trigonal Ga2Mg3O4 in P-3m1 by r2SCAN -> net spin moment 0.0 μ_B/atom
orthorhombic C4CrMnY2 in Pmm2 by r2SCAN -> net spin moment 0.0 μ_B/atom